First-principles data

La2Rh2Pd (space group Immm) by DFT (r2SCAN) → mean Bader basin volume (La) 21.2 Å³, mean Bader basin volume (Rh) 21.7 Å³, mean Bader basin volume (Pd) 22.3 Å³
cesium thorium bromide Cs2ThBr8 (space group C2/m) by r²SCAN+rVV10 → mean Bader basin volume (Cs) 39.1 Å³, mean Bader basin volume (Th) 21.4 Å³, mean Bader basin volume (Br) 41.1 Å³
intermetallic Ni$_{8}$ZnSn$_{2}$ (space group Immm, no. 71) by DFT (r2SCAN) → mean Bader basin volume (Ni) 12.0 Å³, mean Bader basin volume (Zn) 10.6 Å³, mean Bader basin volume (Sn) 17.0 Å³
thallium nickel hafnium oxide Tl$_{2}$NiHfO$_{6}$ (space group R3, no. 146) by r²SCAN+U → mean Bader basin volume (Tl) 16.0 Å³, mean Bader basin volume (Ni) 8.9 Å³, mean Bader basin volume (Hf) 9.9 Å³, mean Bader basin volume (O) 12.4 Å³
intermetallic Sc$_{3}$ZrIn (space group C2/m, no. 12) by DFT (r2SCAN) → mean Bader basin volume (Sc) 16.1 Å³, mean Bader basin volume (Zr) 33.2 Å³, mean Bader basin volume (In) 35.9 Å³
gallium chromium sulfide GaCrS$_{3}$ (space group Pnma, no. 62) by DFT (r2SCAN) → mean Bader basin volume (Ga) 12.4 Å³, mean Bader basin volume (Cr) 9.8 Å³, mean Bader basin volume (S) 26.8 Å³
calcium carbide Ca$_{2}$C (space group P4/mmm, no. 123) by DFT (r2SCAN) → mean Bader basin volume (Ca) 25.6 Å³, mean Bader basin volume (C) 20.5 Å³
intermetallic Co$_{2}$PdPt$_{9}$ (space group P4/mmm, no. 123) by DFT (r2SCAN) → mean Bader basin volume (Co) 9.7 Å³, mean Bader basin volume (Pd) 13.6 Å³, mean Bader basin volume (Pt) 16.0 Å³
potassium bismuth plutonium selenide K$_{3}$BiPu$_{2}$Se$_{6}$ (space group C2/m, no. 12) by r²SCAN+rVV10 → mean Bader basin volume (K) 21.5 Å³, mean Bader basin volume (Bi) 24.0 Å³, mean Bader basin volume (Pu) 21.9 Å³, mean Bader basin volume (Se) 38.0 Å³
cesium cerium cobalt oxide Cs2CeCo2O6 (space group R-3m) by r²SCAN+U → mean Bader basin volume (Cs) 32.7 Å³, mean Bader basin volume (Ce) 16.0 Å³, mean Bader basin volume (Co) 13.4 Å³, mean Bader basin volume (O) 17.1 Å³
SrAg2GaGe (space group Imm2) by DFT (r2SCAN) → mean Bader basin volume (Sr) 19.4 Å³, mean Bader basin volume (Ag) 23.0 Å³, mean Bader basin volume (Ga) 19.9 Å³, mean Bader basin volume (Ge) 23.8 Å³
intermetallic CsRbZnSn (space group P2$_{1}$/m, no. 11) by DFT (r2SCAN) → mean Bader basin volume (Cs) 44.2 Å³, mean Bader basin volume (Rb) 33.5 Å³, mean Bader basin volume (Zn) 31.3 Å³, mean Bader basin volume (Sn) 57.4 Å³
mercury beryllium indium iodide HgBe$_{2}$In$_{2}$I$_{6}$ (space group P$\bar{1}$, no. 2) by r²SCAN+rVV10 → mean Bader basin volume (Hg) 39.1 Å³, mean Bader basin volume (Be) 2.7 Å³, mean Bader basin volume (In) 30.1 Å³, mean Bader basin volume (I) 46.8 Å³
intermetallic V$_{5}$Fe$_{3}$ (space group P4/mmm, no. 123) by DFT (r2SCAN) → mean Bader basin volume (V) 11.5 Å³, mean Bader basin volume (Fe) 14.9 Å³
Cs2TlLuF6 (space group Fm-3m) by DFT (r2SCAN) → mean Bader basin volume (Cs) 37.8 Å³, mean Bader basin volume (Tl) 27.5 Å³, mean Bader basin volume (Lu) 11.6 Å³, mean Bader basin volume (F) 17.4 Å³
intermetallic Y$_{2}$AgGa (space group Fm$\bar{3}$m, no. 225) by DFT (r2SCAN) → mean Bader basin volume (Y) 17.1 Å³, mean Bader basin volume (Ag) 28.9 Å³, mean Bader basin volume (Ga) 30.7 Å³
La3Ru2Cu (space group P4/mmm) by DFT (r2SCAN) → mean Bader basin volume (La) 21.7 Å³, mean Bader basin volume (Ru) 24.9 Å³, mean Bader basin volume (Cu) 23.3 Å³
intermetallic CrNi$_{4}$Pt$_{7}$ (space group P$\bar{1}$, no. 2) by DFT (r2SCAN) → mean Bader basin volume (Cr) 9.4 Å³, mean Bader basin volume (Ni) 10.3 Å³, mean Bader basin volume (Pt) 16.5 Å³
C$_{11}$H$_{11}$N$_{5}$O$_{7}$ (space group P$\bar{1}$, no. 2) by r²SCAN+rVV10 → mean Bader basin volume (C) 8.9 Å³, mean Bader basin volume (H) 5.7 Å³, mean Bader basin volume (O) 16.1 Å³, mean Bader basin volume (N) 8.6 Å³
cerium rhodium silicide Ce$_{3}$Rh$_{4}$Si$_{4}$ (space group Immm, no. 71) by DFT (r2SCAN) → mean Bader basin volume (Ce) 19.6 Å³, mean Bader basin volume (Rh) 20.7 Å³, mean Bader basin volume (Si) 16.1 Å³
rubidium sodium tungsten fluoride Rb$_{2}$NaWF$_{6}$ (space group Fm$\bar{3}$m, no. 225) by r²SCAN+U → mean Bader basin volume (Rb) 24.4 Å³, mean Bader basin volume (Na) 7.6 Å³, mean Bader basin volume (W) 13.3 Å³, mean Bader basin volume (F) 15.2 Å³
Zr$_{8}$Al$_{2}$C$_{3}$N$_{3}$ (space group P$\bar{3}$m1, no. 164) by DFT (r2SCAN) → mean Bader basin volume (Zr) 13.1 Å³, mean Bader basin volume (Al) 25.1 Å³, mean Bader basin volume (C) 14.3 Å³, mean Bader basin volume (N) 12.8 Å³
Ba$_{2}$LuS$_{3}$Br (space group P4/nmm, no. 129) by r²SCAN+rVV10 → mean Bader basin volume (Ba) 28.4 Å³, mean Bader basin volume (Lu) 13.4 Å³, mean Bader basin volume (S) 32.2 Å³, mean Bader basin volume (Br) 42.0 Å³
BiAlSbO6 (space group P-31c) by DFT (r2SCAN) → mean Bader basin volume (Bi) 15.6 Å³, mean Bader basin volume (Al) 3.2 Å³, mean Bader basin volume (Sb) 8.9 Å³, mean Bader basin volume (O) 13.2 Å³